DFT results

## Al<sub>4</sub>RuRh<sub>2</sub> [R3m, no. 160], +1% (0001) biaxial strain
r2SCAN results
average volume per atom: 14.6 Å³ per atom

## Sn<sub>4</sub>Cu<sub>3</sub>Au [P-3m1, no. 164], -1% [11-20] uniaxial strain
r2SCAN results
average volume per atom: 19.6 Å³ per atom

## SnAlPt<sub>2</sub>Ca [P4/nmm, no. 129]
r2SCAN results
average volume per atom: 20.3 Å³ per atom

## TlAuI<sub>4</sub> [C2/m, no. 12], at 2 gigapascals
PBEsol results
average volume per atom: 34.4 Å³ per atom

## gamma-molybdenum monocarbide, -0.75% (0001) biaxial strain
PET-OMAD-S (machine-learned potential) results
average volume per atom: 10.0 Å³ per atom

## VTi<sub>2</sub>ZrC<sub>4</sub> [C2/m, no. 12], -2.4% (001) biaxial strain
GFN1-xTB (tight binding) results
average volume per atom: 9.5 Å³ per atom

## TaV5Rh2 [P-4m2], -2% biaxial strain in the (001) plane
BEEF-vdW results
average volume per atom: 14.0 Å³ per atom

## PdFe<sub>5</sub>Mn<sub>2</sub> [Imm2, no. 44]
MACE-MPA-0 (machine-learned potential) results
remark: not the ground state
average volume per atom: 11.7 Å³ per atom

## SnCuAu<sub>2</sub> [Fm-3m, no. 225]
r2SCAN results
average volume per atom: 17.8 Å³ per atom

## Ir<sub>2</sub>MgGe<sub>2</sub> [Pmmn, no. 59]
PET-MAD-S 1.6 (machine-learned potential) results
average volume per atom: 16.4 Å³ per atom

## TaTiCo2 [P4/mmm], -4.5% uniaxial strain along [001]
PBEsol results
average volume per atom: 13.1 Å³ per atom

## Zr5Zn4Al [P4/mmm]
r2SCAN results
average volume per atom: 18.5 Å³ per atom

## VSn4S6Se4 [P3m1]
r2SCAN+D3(BJ) results
average volume per atom: 23.2 Å³ per atom

## GaW<sub>3</sub>C<sub>2</sub> [P6<sub>3</sub>/mmc, no. 194]
r2SCAN results
average volume per atom: 12.4 Å³ per atom

## Ga<sub>3</sub>ScLa<sub>4</sub>O<sub>12</sub> [P-1, no. 2]
PBEsol results
average volume per atom: 12.1 Å³ per atom

## Al<sub>7</sub>PAs<sub>6</sub> [R3m, no. 160], +2% (0001) biaxial strain
PET-MAD-S 1.6 (machine-learned potential) results
average volume per atom: 23.3 Å³ per atom